Calculated properties

At the r²SCAN, Reuss's bound at 300 K level, β-Sr2SiO4 (P21/c) shows a Reuss bulk modulus at 300 K by r2SCAN of 86.9 GPa.